Calculated properties

| Compound | Space group | Functional | Wavenumber of the lowest-lying optical phonon at the Brillouin zone centre (negative if imaginary) [cm^-1] | Basal-plane ρe-ph at 300 K [μΩ-cm] | Phonon contribution to the c-axis resistivity at 300 K [μΩ-cm] | λ | Mean free path le of conduction electrons at 300 K [nm] |
|---|---|---|---|---|---|---|---|
| tetragonal Rh2LaSi2N | I4/mmm, No. 139 | PBEsol | 107.1 | 29.26 | 25.82 | 0.513 | 6.568 |
| SrAg2GeSi | I4mm | PBEsol | 75.58 | 14.05 | 8.773 | 0.316 | 13.17 |